formula, theory, remark, rate constant k(25 °C) per path for descent of the step by the exchange mechanism [s⁻¹], rate constant k(100 °C) per path for descent of the step by the exchange mechanism [s⁻¹], rate constant k(250 °C) per path for descent of the step by the exchange mechanism [s⁻¹], rate constant k(400 °C) per path for descent of the step by the exchange mechanism [s⁻¹]
isolated Ti adatom at the B-type step (triangular microfacet) on Al(111), transition-state theory on r²SCAN+rVV10, "this method missed its lab check on barriers; the adatom is metastable, as it's lower once it enters or rearranges the surface; functionals disagree on its spin; the prefactor is assumed, and may be tenfold off; only a scale, as the barrier is under 3 kT", 9.7e+11, 1.2e+12, 1.5e+12, 1.8e+12
isolated Ni adatom at the B-type step (triangular microfacet) on Au(111), transition-state theory on PBEsol with r²SCAN+rVV10's prefactor, "the same calculation in r2SCAN+rVV10 missed its lab check on barriers; the adatom is metastable, as it's lower once it enters or rearranges the surface; the prefactor is assumed, and may be tenfold off", 2.9e+08, 1.6e+09, 1.2e+10, 3.5e+10
single Fe adatom at an A step (with a square microfacet) of Hf(0001), transition-state theory on RPBE with PBEsol's prefactor, "the same calculation in r2SCAN+rVV10 missed its lab check on barriers; the program warned about an electronic state; functionals disagree on its spin; the slab's magnetism may be an artefact; the prefactor is assumed, and may be tenfold off", 210000, 6.9e+06, 3.7e+08, 3.4e+09
a single Sn adatom at a close-packed step of Rh(100), transition-state theory on RPBE with PBEsol's prefactor, "the same calculation in r2SCAN+rVV10 missed its lab check on barriers; the prefactor is assumed, and may be tenfold off", 1.2e-08, 0.00015, 6.9, 2700
"Hf/Ta(110), single adatom at a close-packed step", transition-state theory on RPBE with PBEsol's prefactor, "the same calculation in r2SCAN+rVV10 missed its lab check on barriers; the prefactor is assumed, and may be tenfold off", 1500, 94000, 1.1e+07, 1.5e+08
isolated Ir adatom at the B-type step (triangular microfacet) on Zr(0001), transition-state theory on RPBE with PBEsol's prefactor, "the same calculation in r2SCAN+rVV10 missed its lab check on barriers; the program warned about an electronic state; the slab's magnetism may be an artefact; the prefactor is assumed, and may be tenfold off", 380000, 9.1e+06, 3.4e+08, 2.5e+09